Simulation summary

| formula | functional | remark | longitudinal speed of sound [km/s] | transverse speed of sound [km/s] |
|---|---|---|---|---|
| a-SiO2–B2O3 (69.3 mol% SiO2, 30.7 mol% B2O3) | r2SCAN+rVV10 | a learned potential made the glass; the cells have voids | 4.57 | 2.70 |
| a-SiO2–B2O3 (71.8 mol% SiO2, 28.2 mol% B2O3) | r2SCAN+rVV10 | a learned potential made the glass; the cells have voids | 4.84 | 2.88 |